{"compound": "Ca₃Zn₂In", "space_group": "P4/mmm", "method": "r2SCAN", "unscreened Drude plasma frequency ħω_p [eV]": 5.85, "minimum principal-axis bare plasma energy ħω_p,min [eV]": 5.22, "lowest plasmon excitation energy [eV]": 11.52, "localized surface plasmon resonance quality factor −ε1/ε2 at 633 nm": 0.39, "absorptance averaged over the solar spectrum in the opaque limit [%]": 32, "fraction of daylight transmitted by a 10-nm-thick film [%]": 35}
{"compound": "Zr₂TiN₃", "space_group": "Immm", "method": "r2SCAN", "modulus of rigidity [GPa]": 161, "Young's modulus E [GPa]": 402, "lateral contraction ratio ν": 0.25, "density ρ [g/cm3]": 6.68, "bulk modulus −V(∂P/∂V) [GPa]": 265, "Ranganathan–Ostoja-Starzewski anisotropy index": 0.24}
{"compound": "BaHgSnS₄", "space_group": "Pnn2", "method": "r2SCAN+rVV10", "hull distance [meV/atom]": 3, "cohesive energy of the solid [eV atom⁻¹]": 3.72, "density ρ [g/cm3]": 4.98, "SOC-corrected formation energy [eV atom⁻¹]": -1.047, "lab value": "BaHgSnS4 (phase not stated): density = 4.96 g/cm³ (orthorhombic, experimental density)"}
{"compound": "C₈H₁₀K₂O₁₀", "space_group": "P2₁/c", "method": "r2SCAN+rVV10", "DOS effective mass md* of the conduction band [m_e]": 13, "effective DOS Nc (T = 300 K) [cm⁻³]": 1.2e+21, "energy of the next conduction band above the lowest one [eV]": 0.00, "mh [m_e]": 17, "effective hole mass for density of states calculations [m_e]": 15, "Nv at room temperature [cm⁻³]": 1.5e+21}
{"compound": "W₃MoTe₂Se₂S₄", "space_group": "P3m1", "method": "r2SCAN+rVV10", "reflectivity for light of wavelength 450 nm [%]": 44, "reflectivity for light of wavelength 550 nm [%]": 41, "reflectivity for light of wavelength 633 nm [%]": 39, "reflectivity for light of wavelength 650 nm [%]": 39}
{"compound": "Ra₂CuGe₂O₇", "space_group": "P-42₁m", "method": "r2SCAN+U", "hull distance [meV/atom]": 21, "density ρ [g/cm3]": 6.24, "SOC-corrected formation energy [eV atom⁻¹]": -2.218}
{"compound": "Y₂Pd₄Au₃", "space_group": "C2/m", "method": "r2SCAN", "g(EF) [per eV per atom]": 0.34}
{"compound": "Bi₂MnPdO₆", "space_group": "R3", "method": "HSE06", "calculated Eg^dir [eV]": 1.31, "calculated energy gap including spin-orbit interaction [eV]": 1.20}
{"compound": "RbGa₃Br₈", "space_group": "C2/m", "method": "r2SCAN+rVV10", "ΔHf [eV atom⁻¹]": -1.1}
{"compound": "La₂MgMoO₆", "space_group": "P2₁/c", "method": "r2SCAN+U", "cell volume per atom [Å³/atom]": 13}
{"compound": "Ca3Co2H12", "space_group": "P-3m1", "method": "r2SCAN", "effective mass of electrons [m_e]": 1.10}
{"compound": "Sr₂PtBi₂", "space_group": "C2/m", "method": "r2SCAN+rVV10", "net magnetic moment μ [μB/atom]": 0.1}
{"compound": "YFeCoGe₂", "space_group": "I-4m2", "method": "r2SCAN", "Co NQCC (absolute value) [MHz]": 28.3, "highest ν_NQR(Co) [MHz]": 6.05, "germanium electric field gradient (Vzz) [×10²¹ V/m²]": 6.69, "asymmetry parameter of the electric field gradient at Ge": 0.30, "Ge NQCC (absolute value) [MHz]": 31.7, "highest ν_NQR(Ge) [MHz]": 5.24}
{"compound": "Y₇CoSe₅", "space_group": "Cmc2₁", "method": "r2SCAN", "4d-projected local density of states at the Fermi level per eV per yttrium atom": 0.59, "3d-projected local density of states at the Fermi level per eV per cobalt atom": 0.22, "4p-projected local density of states at the Fermi level per eV per selenium atom": 0.065}
{"compound": "Zr₂SnSiTe₂", "space_group": "P-4m2", "method": "r2SCAN", "zirconium electric field gradient (Vzz) [×10²¹ V/m²]": -3.25, "asymmetry parameter of the electric field gradient at Zr": 0.25, "Zr NQCC (absolute value) [MHz]": 13.8, "highest ν_NQR(Zr) [MHz]": 4.10, "tin electric field gradient (Vzz) [×10²¹ V/m²]": -22.6, "asymmetry parameter of the electric field gradient at Sn": 0.00}
{"compound": "Ca₃Ru₂Ge₇", "space_group": "Cmmm", "method": "r2SCAN", "mean atoms-in-molecules (AIM) basin volume for Ca [Å^3]": 13.6, "mean atoms-in-molecules (AIM) basin volume for Ru [Å^3]": 21.5, "mean atoms-in-molecules (AIM) basin volume for Ge [Å^3]": 22.2}
{"compound": "C₁₃H₇F₄N", "space_group": "P2₁", "method": "r2SCAN+rVV10", "cell volume per atom [Å³/atom]": 10}
{"compound": "Sc₅Al₂Te₂", "space_group": "Cmce", "method": "r2SCAN", "mean atoms-in-molecules (AIM) basin volume for Sc [Å^3]": 13.3, "mean atoms-in-molecules (AIM) basin volume for Al [Å^3]": 30.9, "mean atoms-in-molecules (AIM) basin volume for Te [Å^3]": 38.4}
{"compound": "Bi2SeS2", "space_group": "R-3m", "method": "r2SCAN+rVV10", "effective mass of electrons [m_e]": 0.23}
{"compound": "CsTcH2Br8", "space_group": "P-1", "method": "r2SCAN+rVV10", "hull distance [meV/atom]": 58, "cohesive energy of the solid [eV atom⁻¹]": 2.66, "density ρ [g/cm3]": 4.30}
{"compound": "CaGa₄O₇", "space_group": "C2/c", "method": "r2SCAN", "calcium electric field gradient (Vzz) [×10²¹ V/m²]": -2.22, "asymmetry parameter of the electric field gradient at Ca": 0.25, "Ca NQCC (absolute value) [MHz]": 2.19, "highest ν_NQR(Ca) [MHz]": 0.466}
{"compound": "KAmSiS₄", "space_group": "P2₁", "method": "HSE06", "calculated Eg^dir [eV]": 2.11}
{"compound": "Cs2AgNpI6", "space_group": "P-3m1", "method": "r2SCAN+U", "hull distance [meV/atom]": 0.0, "density ρ [g/cm3]": 5.02}
{"compound": "BaAgAl", "space_group": "C2/m", "method": "r2SCAN", "plasma energy ħω_p [eV]": 2.92, "vF,rms [×10⁵ m/s]": 3.94, "product of electrical resistivity ρ and carrier mean free path λ [×10⁻¹⁶ Ω m²]": 24.2, "lowest plasma frequency ωp [eV]": 2.32, "plasma frequency along the direction where it is highest [eV]": 3.39, "resistivity × MFP along the best axis [×10⁻¹⁶ Ω m²]": 19.0}
{"compound": "RhCuZn₃", "space_group": "Cmcm", "method": "r2SCAN", "mean atoms-in-molecules (AIM) basin volume for Rh [Å^3]": 16.9, "mean atoms-in-molecules (AIM) basin volume for Cu [Å^3]": 12.0, "mean atoms-in-molecules (AIM) basin volume for Zn [Å^3]": 12.4}
{"compound": "Ba₂LaNbO₆", "space_group": "P2₁/c", "method": "r2SCAN", "La NQCC (absolute value) [MHz]": 24.1, "highest ν_NQR(La) [MHz]": 4.92, "niobium electric field gradient (Vzz) [×10²¹ V/m²]": -0.83, "asymmetry parameter of the electric field gradient at Nb": 0.98, "Nb NQCC (absolute value) [MHz]": 6.38, "highest ν_NQR(Nb) [MHz]": 0.977}
{"compound": "Ti₂TaMo", "space_group": "Immm", "method": "r2SCAN", "elastic stiffness constant C11 [GPa]": 277, "elastic stiffness constant C12 [GPa]": 130, "elastic stiffness constant C13 [GPa]": 92.0, "elastic stiffness constant C22 [GPa]": 274, "elastic stiffness constant C23 [GPa]": 118, "elastic stiffness constant C33 [GPa]": 265}
{"compound": "Li₃YPu₂S₆", "space_group": "C2/m", "method": "r2SCAN", "ΔHf [eV atom⁻¹]": -2.0}
{"compound": "Sr₄Ca₄Mn₇TiO₂₄", "space_group": "Cm", "method": "r2SCAN+U", "titanium electric field gradient (Vzz) [×10²¹ V/m²]": 0.85, "asymmetry parameter of the electric field gradient at Ti": 0.76, "Ti NQCC (absolute value) [MHz]": 5.09, "highest ν_NQR(Ti) [MHz]": 1.02}
{"compound": "CsTlMoBr6", "space_group": "P-31c", "method": "r2SCAN+U+rVV10", "magnitude of the Tl spin magnetic moment with spin-orbit coupling [μB]": 0.23, "magnitude of the Mo spin magnetic moment with spin-orbit coupling [μB]": 2.22, "total spin magnetic moment with spin-orbit coupling [μB per formula unit]": 2.00}
{"compound": "MoSe2Cl12", "space_group": "Fdd2", "method": "r2SCAN+U+rVV10", "volume magnetization μ0M [T]": 0.061}
{"compound": "La₄CoO₈", "space_group": "Cmmm", "method": "r2SCAN+U", "Nv at room temperature [cm⁻³]": 9.6e+19, "E(VB) − E(VB−1) in the spin channel of the valence-band maximum [eV]": 0.27, "energy distance to the opposite-spin VBM [eV]": 0.05}